* Al1 O6 Sr2 Zr1 (#225), neutral Sr-on-Zr antisite defect, 40-site supercell: DFT-r2SCAN avg. 1NN radial relaxation around the defect (+ outward, − inward) 0.162 Å, maximum host-atom displacement 0.587 Å
* CrRuIrGa, (110) film, about 10 Å thick: DFT-r2SCAN (remark: not the ground state) electronic density of states near the Fermi level (within about 0.2 eV) 0.423 states/eV per atom, DOS spin polarization near EF 21.32 %, largest single-site spin moment (m_max) 2.915 Bohr magnetons
* Ge2 Si1 Ta1 (#115): BEEF-vdW (remark: doubtful: the cell and its end members may not have kept one structure) excess enthalpy over a mechanical mixture of F-43m SiGe and F-43m TaGe 152.1 meV/atom
* Ag1 Cu1 Hf1 (#123): optB86b-vdW electronic density of states near the Fermi level (within about 0.4 eV) 0.479 states/eV per atom